With r2SCAN meta-GGA, we obtain for Sc2ZrNi3 (Cmmm, orthorhombic) a Sc 3d contribution to N(E_F) in states per eV per Sc atom of 0.58, a Zr 4d contribution to N(E_F) in states per eV per Zr atom of 0.80 and a Ni 3d contribution to N(E_F) in states per eV per Ni atom of 0.52. Calculations on Y2Ni2Ag3 (Cmmm, orthorhombic) with r2SCAN meta-GGA yield a B_0 of 88 GPa.